Simulation summary

Q: What does harmonic transition-state theory on optB88-vdW//rev-vdW-DF2 give for the reaction Ru(CO)5* → Ru(CO)4* + CO* on Al-terminated RuAl(100) precovered with 16.1 H per nm² (1.61 nm² cell) (remark: the same calculation in rev-vdW-DF2 missed its lab check on clean surfaces' barriers; may be too fast, as any rise to the separated fragments isn't counted)?
A: The log10 of the rate constant of the forward reaction in s⁻¹ at 200 °C is 9.8, the log10 of the rate constant of the forward reaction in s⁻¹ at 300 °C is 10.7 and the log10 of the rate constant of the forward reaction in s⁻¹ at 400 °C is 11.3.

Task: estimate the r2SCAN meta-GGA result for an O atom (bonded to 3 In and 1 Zn; 2.90 Å from the defect) at an O vacancy (charge 0; the missing O was bonded to 3 In; nearest metals In at 1.7 Å, In at 2.1 Å, In at 3.4 Å, In at 3.6 Å and In at 3.8 Å) in amorphous In-Zn oxide (In:Zn = 2:1) (remark: not checked against measurements; a learned potential made the glass; it may ionize in a larger cell; with the core hole its sign may differ).
Answer: initial-state O 1s binding energy relative to the average for oxygen in the defect-free film -0.16 eV and ΔE_B(O 1s, initial state) with respect to the same site in the defect-free cell 0.04 eV

Q: What does r²SCAN+rVV10 give for a C atom (in a molecule with no bond to the surface; bonded to 3 H and Hf; one of 2 alike) of intact adsorbed HfCp2Me2 on α-cristobalite SiO2(101) slab with single (Q3) silanols at a coverage of 4.9 nm⁻² (surface concentration Γ = 0.61 nm⁻²)?
A: The shortest C–H bond length is 1.09 angstrom, the maximum C–H bond length is 1.10 angstrom, the r(C-Hf) is 2.24 angstrom and the perpendicular height above the outermost heavy atom of the adsorbate-free substrate is 5.2 angstrom.

Q: What does r2SCAN meta-GGA give for an Os-on-N substitution (OsN) in cubic ZrN (Fm-3m) (element-rich limits at μ_i = μ_i(pure element) or where a vacancy formation energy reaches zero, other compounds neglected) (remark: not checked against measurements)?
A: The heat of solution of bulk osmium at the Zr-rich limit is 4.52 eV and the heat of solution of bulk osmium at the N-rich limit is 6.74 eV.

Q: What does LAK on r²SCAN geometries give for an O atom (bonded to 3 Ga; 2.97 Å from the defect) at an O vacancy (charge +2; the missing O was bonded to 2 Ga and 1 Zn; nearest metals Ga at 1.8 Å, Zn at 2.3 Å, Ga at 2.4 Å, Ga at 3.1 Å and Ga at 3.1 Å) in Ga-Zn-O in the amorphous phase (Ga:Zn at. ratio 2:1) (remark: such values missed their lab check; a learned potential made the glass)?
A: The electric quadrupole coupling constant C_Q of the O-17 nucleus is 5.29 MHz.

Task: estimate the GGA-PBEsol result for monoclinic ZrO2, space group P21/c, with Sc on 6.25% and W on 3.12% of cation sites (zero pressure, one Zr29Sc2WO64 SQS) (remark: not checked against measurements).
Answer: energy above the polar orthorhombic phase (Pca2_1) -51.7 meV per formula unit

Task: estimate the RPBE result for a single Ge adatom on Fe(100).
Answer: shortest adatom–Fe bond length at the saddle point of the hop with the lowest activation energy 2.31 angstrom, Δz from the clean surface's topmost atom, at the saddle point of the hop with the lowest activation energy 1.21 angstrom, net atomic charge from Bader analysis at the saddle of the easiest hop -0.21 e and magnitude of the adatom's Hirshfeld magnetic moment (spin only) at the easiest hop's transition state 0.20 μ_B

Task: estimate the HSE06 hybrid DFT result for Be on Si's site next to F on C's site in 4H-SiC (P63mc) (4H polytype, charge 0, spin 1/2, on the hexagonal site of Si and the quasi-cubic site of C, about C1 symmetry, nucleus: Si with 4 C at 1.88 to 1.89 Å, 2.91 Å from the atom with the most spin) (remark: this charge is never the stable one; the isotropic part lacks core polarization).
Answer: weakest principal silicon-29 hyperfine coupling -32.3 MHz, ²⁹Si A-tensor principal component of second-largest magnitude -33.5 MHz and largest-magnitude principal value of the ²⁹Si hyperfine tensor -39.1 MHz

Task: estimate the r²SCAN+rVV10 result for the reaction PCl3(g) → PCl2* + Cl* (dissociative adsorption) at the two atoms of one dimer (bare Si and bare Si) on otherwise H-covered Si(001)-2×1 (2.36 nm² cell).
Answer: zero-point energy correction to the adsorption energy before reaction 0.04 eV and zero-point correction to the reaction energy from the separated reactants to the product 0.04 eV

Q: What does HSE06 hybrid DFT give for a Ru-on-Ge substitution (RuGe) in tetragonal GeO2 (remark: a further charge may be stable)?
A: The highest thermodynamically stable charge state is 1 e and the lowest charge state that is stable is -1 e.

Q: What does HSE06 hybrid DFT give for a Ni-on-Si substitution (NiSi) in sinoite (Si2N2O) (charge -1, spin 3/2, about C1 symmetry, nucleus: O with 1 Si at 1.59 Å and 1 Ni at 1.78 Å, 1.78 Å from the atom with the most spin)?
A: The ¹⁷O HFC principal value A_ii (lowest in magnitude) is -18.9 MHz, the ¹⁷O A-tensor eigenvalue of intermediate magnitude is -22.4 MHz, the largest-magnitude principal value of the ¹⁷O hyperfine tensor is -36.0 MHz and the core spin-polarisation contribution to A_iso(¹⁷O) is 8.96 MHz.

Task: estimate the B3LYP-D4/C-PCM result for the second transition state in the aqueous oxidation of the Si-Si bond of SiH(SiH3)F-SiH3 (a cluster model of silicon) by H2O2 with NH3 (3 further explicit waters, etchant at 1 mol/L, its parts already together, multistep oxidation; at this point: Si-O forms, Si-Si breaks, O-O breaks and 2 H transfers).
Answer: distance between the central Si and the leaving Si 2.481 angstrom and magnitude of the imaginary frequency ν‡ 427 1/cm